{"compound": "otherwise H-passivated Si(001)-2×1 surface with non-rebonded SB steps", "system": "reaction C2H2(g) → C2H2* (addition to dangling bonds; one C atom bonds to each site) at two neighbouring atoms of a step's edge (bare Si and bare Si), 4.73 nm² surface cell", "method": "r²SCAN+rVV10", "remark": "not checked against measurements; one of the step's bonds has already formed", "ΔE_ads before reaction (negative if bound) [eV]": -0.99}
{"compound": "amorphous 2:1:2 indium-gallium-zinc oxide", "system": "O atom (bonded to 2 Ga and 1 Zn; 3.09 Å from the defect) at interstitial H (charge -1; as a hydroxyl; nearest metals Zn at 2.5 Å, In at 2.7 Å, Ga at 2.7 Å, Ga at 2.9 Å and Ga at 3.0 Å)", "method": "r2SCAN meta-GGA", "remark": "not checked against measurements; a learned potential made the glass; it may ionize in a larger cell; metals trap two of the electrons, and in HSE06 such forms are almost never as stable as charge +1; includes a lasting rearrangement of the glass; without the cell's charged background, about 0.2 eV higher per unit of positive charge; with the core hole its sign may differ", "ΔEB(O 1s, initial state) with respect to the pristine-film O average [eV]": 0.06, "initial-state O 1s core-level binding energy shift relative to the same atom in the defect-free structure [eV]": -0.04}
{"compound": "atomic Cl adsorbed on α-cristobalite SiO2(101) with 4.9 Si-CH3 per nm²", "system": "coverage 0.61 per nm²", "method": "ωB97M-V//r²SCAN+rVV10", "remark": "not checked against measurements; at best metastable, as a reacted form is lower in r2SCAN+rVV10", "adsorption energy (negative if bound) [eV]": 0.03, "Ead referenced to 0.5 Cl2 [eV]": 1.28}
{"compound": "CH3NH(ads) on NbSi2(10-12) with Si termination", "method": "RPBE//rev-vdW-DF2", "remark": "the same calculation in rev-vdW-DF2 missed its lab check", "formation energy relative to CH4(g), NH3(g) and H2(g) [eV]": 0.37}
{"compound": "a free-standing (111) film of 8 cation layers cut from polar orthorhombic (Pca21) HfO2", "system": "polar axis c, with 4 H2O taken up on each face per 45 Å² cell", "method": "r²SCAN+rVV10", "remark": "not checked against measurements; some molecules are loosely bound and turn easily; sensitive to the arrangement of H; the k-mesh can miss a band edge", "E_vac − E_CBM(bulk) at the positive polar face [eV]": -0.69, "electron affinity of the P− face measured from the bulk EC [eV]": 2.49}
{"compound": "hydroxylated monoclinic ZrO2(-111) with 4.5 bridging OH nm⁻²", "system": "reaction [C4H8O]H* + HfCl4 → [C4H8O]HfCl3* + HCl at a full inhibitor layer of butanal (bound by butanal + H* → C4H9O*; 3.0 per nm²), in-plane cell area 1.33 nm², pressure of the gas 10 Pa", "method": "transition-state theory on ωB97M-V//r²SCAN+rVV10", "remark": "not checked against measurements; an unconfirmed saddle; with estimated vibrations", "activation energy for reaction out of the adsorbed state from the Arrhenius equation at 250 °C [eV]": 0.37, "log10 of the first-order rate constant for reaction of the adsorbed species, in s⁻¹, at 250 °C": 9.5, "lg of the reactive collision probability at the surface at 250 °C": 0.0}
{"compound": "ordered Hf0.5Zr0.5O2", "space_group": "Pc, No. 7", "system": "carbon-fluorine pair (C_O–F_O), polar orthorhombic host with alternating hafnium and zirconium (001) planes, -1 charge state, on two oxygen sites, one with 2 Hf neighbors at 2.12–2.24 Å and 2 Zr at 2.15–2.26 Å, one with 2 Zr at 2.03–2.16 Å and 1 Hf at 2.13 Å", "method": "r2SCAN meta-GGA", "Bader charge of one O atom 3.1 Å from the defect center [e]": -1.33, "Bader charge of one O atom 3.2 Å from the defect center [e]": -1.33, "Bader charge of one Hf atom 3.2 Å from the defect center [e]": 2.52, "average Bader charge of 2 O atoms 3.3 Å from the defect center [e]": -1.33, "Bader charge of one Zr atom 3.3 Å from the defect center [e]": 2.68, "Bader charge of one O atom 3.5 Å from the defect center [e]": -1.32}
{"compound": "Al3Sc", "space_group": "Pm-3m, No. 221", "system": "Fe replacing Al at an intrinsic superlattice stacking fault with (111) fault plane, fault vector 1/3[-1-12]", "method": "r2SCAN meta-GGA", "remark": "not checked against measurements", "E_seg at the site nearest the fault plane, negative for binding [eV]": -0.171, "change in fault energy per 1% of sites, estimated for a dilute random solid solution [mJ/m²]": -6.8}
{"compound": "amorphous Ta2O5 with 4.7 OH per nm², carrying the product of Mo(CO)6 → Mo(CO)5* + CO", "system": "reaction Mo(CO)5* + H2 → Mo(CO)4(H2)* + CO, 1.27 nm² cell", "method": "r²SCAN+rVV10", "remark": "one patch of a glass that a learned potential made; the reference surface relaxed to a lower form; the slab has a lower form", "length of the new Mo-H bond in the product [angstrom]": 2.08}
{"compound": "gas-phase dissociative ionization e⁻ + Zr(vinyl)4 → Zr(vinyl)3 + C2H3⁺ + 2 e⁻", "method": "B2GP-PLYP-D3(BJ)//ωB97X-D3(BJ)", "remark": "not checked against measurements", "thermodynamic threshold (T = 0 K) [eV]": 11.90}
{"compound": "A15 Nb3Ga", "system": "r2SCAN-relaxed structure", "method": "LAK + Boltzmann transport with a constant mean free path", "remark": "not checked against measurements; the lattice has imaginary phonons at 295 K in one or more functionals", "three-axis average of the transverse orbital MR at a field-mean free path product of 100 T nm [%]": 3.1, "three-axis average of the transverse orbital MR at a field-mean free path product of 1000 T nm [%]": 66, "longitudinal orbital magnetoresistance Δρ/ρ at Bℓ = 100 T nm, averaged over three axes [%]": 1.2, "longitudinal orbital magnetoresistance Δρ/ρ at Bℓ = 1000 T nm, averaged over three axes [%]": 11}
{"compound": "amorphous 2:1:1 indium-gallium-zinc oxide", "system": "O atom (bonded to 2 In and 1 Zn; 2.89 Å from the defect) at an O vacancy holding one H (charge -1; as H on metal; the missing O was bonded to 2 Ga and 1 Zn; nearest metals Ga at 1.7 Å, Ga at 1.9 Å, Zn at 2.4 Å, Ga at 2.6 Å and Ga at 3.7 Å)", "method": "LAK on r²SCAN geometries", "remark": "such values missed their lab check; a learned potential made the glass; the structure isn't a minimum in HSE06; metals trap two of the electrons, and in HSE06 such forms are almost never as stable as charge +1", "¹⁷O quadrupole coupling constant (C_Q) [MHz]": 4.49}